{"formula": "Cr4VTe8", "sg": "P-3m1", "case": "Bi substituting for Te (3-fold site), 1 in 16", "xc": "GGA-PBEsol", "substitution energy [eV]": 1.14}
{"formula": "Mo2V2S7Se", "sg": "P3m1", "case": "Cr substituting for Mo (site 1 of 2), 1 in 6", "xc": "PBEsol+DMFT", "largest lasting moment of a d shell in the paramagnet [μB]": 0.532, "largest instantaneous moment of a d shell [μB]": 1.947}
{"formula": "orthorhombic CoZrMg", "sg": "Cmcm", "case": "Va_Co⁰ defect, 36 atoms per supercell, pure elements as reference", "xc": "MACE-MPA-0 (machine-learned potential)", "defect formation energy [eV]": 1.00}
{"formula": "InZnZr2", "case": "(100) slab, thickness ≈ 11 Å, indexed as {110} in the underlying tetragonal cell, Sn substituted for the outermost In", "xc": "HSE03", "density of states within about 0.2 eV of the Fermi level [states/eV per atom]": 0.674}
{"formula": "trigonal PdCoSb2", "sg": "P-3m1", "xc": "r2SCAN meta-GGA", "energy of formation [eV per atom]": -0.22}
{"formula": "tetragonal ZnLaCa", "sg": "I4mm", "case": "(110)-oriented surface, 7.6 Å thin film", "xc": "r2SCAN meta-GGA", "work function [eV]": 2.82}
{"formula": "monoclinic NiPt2Fe3", "sg": "C2/m", "case": "(100)-oriented surface, 12.8 Å thin film", "xc": "GGA-PBEsol", "mean distance to the nearest neighbour [Å]": 2.521, "distance between the film's outermost nuclei [Å]": 10.56, "shortest distance between two atoms [Å]": 2.490}
{"formula": "triclinic Bi4MgO8", "sg": "P-1", "case": "N_O defect (next to 3 Bi), sublattice concentration 1/16", "xc": "r2SCAN meta-GGA", "substitution energy [eV]": 4.38}
{"formula": "cubic BiNa2Rb", "sg": "Fm-3m", "case": "(110)-oriented surface, 14.1 Å thin film", "xc": "HSE06 hybrid DFT", "electron affinity [eV]": 2.90}
{"formula": "monoclinic Al3In2P2As3", "sg": "Cm", "case": "Si_P defect (next to 4 Al), sublattice concentration 1/6", "xc": "r2SCAN meta-GGA", "lattice constant a [Å]": 7.062, "lattice constant b [Å]": 4.080, "lattice constant c [Å]": 16.91, "mean distance from the doped site to its 4 nearest neighbours [Å]": 2.454, "change in volume per atom [%]": 0.712}
{"formula": "orthorhombic SnZrSe4", "sg": "Pmn21", "case": "Nb_Zr defect, sublattice concentration 1/4", "xc": "SG4", "computed gap between filled and empty levels [eV]": 0.000}
{"formula": "tetragonal In4PAs2Sb", "sg": "I-42m", "case": "(100)-oriented surface, 9.2 Å thin film", "xc": "r2SCAN meta-GGA", "surface energy [J/m²]": 0.99}
{"formula": "Mn5Ge3", "sg": "Im-3m", "xc": "r2SCAN meta-GGA", "remark": "doubtful", "energy of formation [eV per atom]": 0.06}
{"formula": "B20 AlPd", "case": "Ni_Pd defect, sublattice concentration 1/16", "xc": "GGA-PBEsol", "density of states within about 0.4 eV of the Fermi level [states/eV per atom]": 0.279}
{"formula": "tetragonal SnMnAg2S4", "sg": "I-42m", "case": "Pb_Sn defect, sublattice concentration 1/4", "xc": "PET-OMat-S (machine-learned potential)", "substitution energy [eV]": 0.78}
{"formula": "rhombohedral SnGe4Si9", "sg": "R3m", "xc": "HSE06 hybrid DFT", "density of states within about 0.4 eV of the Fermi level [states/eV per atom]": 0.045}